Calculated properties

V6SiAs in Pm-3, no. 200 | r2SCAN (remark: doubtful) | density of states N(E) averaged over approximately E_F ± 0.4 eV 0.840 states/eV per atom
ordered Zr0.5Ti0.5Si in Pmn21, no. 31, (100) surface, 5.6 Å film | PBEsol | work function 3.93 eV
GaAl2AsSb2 in Imm2, (010) surface, 19.1 Å film | r2SCAN | electron affinity χ 4.24 eV
In2CO in P-6m2, no. 187 | PET-OMAD-S (machine-learned potential) | cell volume per atom 15.4 Å³/atom
ordered Mg0.5Cd1.5PbO4 in R-3m, no. 166 | r2SCAN (remark: doubtful: it includes the strain energy of another functional's geometry) | formation energy referenced to the Fd-3m phases of Cd2PbO4 and Mg2PbO4 25.25 meV atom⁻¹
GaP in R-3m, no. 166, V_Ga (q = 0) center, 28-atom cell | PBE | mean outward NN displacement Δr around the defect 0.003 Å | displacement d_max of the most displaced host atom 0.538 Å
GaBi in P4/nmm | PBE | formation energy per atom 0.04 eV per atom
AgCu in R-3m, no. 166, (11-20) surface, 8.3 Å film | WC (remark: doubtful: it includes the strain energy of another functional's geometry) | γ_surf 1.49 J m-2
rutile VO2 in P42/mnm, no. 136, (100) surface, 4.6 Å film | LDA (remark: doubtful) | density of states N(E) averaged over approximately E_F ± 0.2 eV 0.977 states/eV per atom
Ga4SeS3 in Cm, sheet, 3 layers | PBE+D3(BJ) | calculated energy gap 1.53 eV
ScNi3 in Pm-3m, no. 221, Co_Ni center, 4.17% Co | PBEsol | density of states N(E) averaged over approximately E_F ± 0.4 eV 0.950 states/eV per atom | degree of spin polarisation around E_F -25.36 % | cell spin magnetic moment 4.177 Bohr magnetons | largest on-site spin moment 1.098 Bohr magnetons
PdPb2 in I4/mcm, no. 140, (101) surface, 11.3 Å film | r2SCAN+SOC (remark: doubtful: it includes the strain energy of another functional's geometry) | γ_surf 0.51 J m-2
SrNi2Ge2 in I4/mmm, no. 139, (101) surface, 3.8 Å film | r2SCAN+rVV10 | density of states N(E) averaged over approximately E_F ± 0.2 eV 0.352 states/eV per atom
TaSiC2 in R3m, no. 160 | RPBE (remark: doubtful: it includes the strain energy of another functional's geometry) | formation energy per atom 0.05 eV per atom
epsilon-Cu3Sn in Pmmn, no. 59, (001) surface, 9.6 Å film | PBEsol | density of states N(E) averaged over approximately E_F ± 0.2 eV 0.385 states/eV per atom
alpha-PbO in P4/nmm, no. 129, sheet, 3 layers | PBE0@PBE | electron affinity χ 2.05 eV
Ta3CN2 in Amm2, (010) surface, 4.6 Å film | LDA | density of states N(E) averaged over approximately E_F ± 0.2 eV 1.063 states/eV per atom
Be3La2P4 in P-6m2, no. 187 | PET-MAD-S 1.6 (machine-learned potential) | cell volume per atom 22.3 Å³/atom
Ge7C in P-43m, no. 215, N_C center, 1 in 4 | PBEsol | density of states N(E) averaged over approximately E_F ± 0.4 eV 0.160 states/eV per atom
Ge2TeSe in Pmc21, sheet, 4 layers | vdW-DF-cx (remark: doubtful: the gap is so narrow that the bands may be inverted) | m_e* 0.16 m0
α-GeTe in R3m, (11-20) surface, 8.5 Å film | PBE0@PBE | calculated energy gap 1.69 eV; vs lab value: bulk GeTe (R3m): optical gap 0.8 eV (crystalline, approximate absorption edge, probably Burstein-shifted above the true gap)
ordered Ta0.5Nb0.5WSi4 in P-1, no. 2 | LDA | formation energy per atom -0.49 eV per atom
LiBeAs in P4/nmm, (100) surface, 7.5 Å film | PBE | electron affinity χ 2.82 eV
Zn3SSe2 in P3m1, no. 156 | r2SCAN0 | calculated widest band gap in the vicinity of the Fermi level 3.434 eV | calculated ε(lowest unoccupied) − ε(highest occupied) 3.434 eV